First-principles data

When tetragonal Sc2ZnGe2 [P4/mbm, No. 127] is calculated with r2SCAN, the r2SCAN resistivity of a square wire of width 8 nm at 300 K, including any spin-orbit correction is 61.5 μΩ·cm, the Drude relaxation time at 300 K (r2SCAN, with any spin-orbit correction) is 13.2 fs, the Ziman resistivity ρe-ph at T = 77 K is 5.80 μΩ·cm, the unscreened free-carrier plasma energy (r2SCAN meta-GGA, any SOC correction included) is 3.10 eV, the r2SCAN phonon-limited temperature coefficient of resistivity α at 300 K with any correction for spin-orbit coupling is 0.367 % per K and the ratio of worst-direction to best-direction resistivity in r2SCAN, after any SOC correction is 1.13. When orthorhombic Tm4S3 [Cmmm, No. 65] is calculated with r2SCAN, the r2SCAN resistivity of a square wire of width 8 nm at 300 K, including any spin-orbit correction is 59.9 μΩ·cm, the Drude relaxation time at 300 K (r2SCAN, with any spin-orbit correction) is 9.9 fs, the r2SCAN Ziman electron-phonon resistivity at 77 K, SOC-corrected where applicable is 7.97 μΩ·cm, the unscreened free-carrier plasma energy (r2SCAN meta-GGA, any SOC correction included) is 3.38 eV, the temperature coefficient of the phonon-limited resistivity at 300 K is 0.358 % per K and the ratio of worst-direction to best-direction resistivity in r2SCAN, after any SOC correction is 1.38.